Simulation summary

V_O near the a-La$_{2}$O$_{3}$/a-SiO$_{2}$ interface, 1.2 Å into the amorphous SiO2 from interface 1, total charge 0, reaction: Si-Si + HF → Si-F + H-Si / r2SCAN + transition-state theory with a kT/h prefactor (remark: one path at one site in one model; may include a change elsewhere in the stack; the products have a lower arrangement; not checked against measurements) / log10(k$_{rev}$/s⁻¹) with zero-point energy correction at 125 °C -20.0 / log10(k$_{rev}$/s⁻¹) with zero-point energy correction at 400 °C -6.3
near-interface O dangling bond (one Si back-bond) for SiO$_{2}$ on Si$_{0.5}$Ge$_{0.5}$(001) biaxially strained to the Si lattice constant, 5.3 Å into the amorphous SiO2 from interface 1, total charge 0, reaction: O-H + H′2 → O-H′ + HH′ / r2SCAN+rVV10 + transition-state theory with a kT/h prefactor (remark: one path at one site in one model; the products have a lower arrangement; the same calculation in HSE06 missed its lab check) / log10(k$_{rev}$/s⁻¹) with zero-point energy correction at 125 °C -22.1 / log10(k$_{rev}$/s⁻¹) with zero-point energy correction at 400 °C -7.6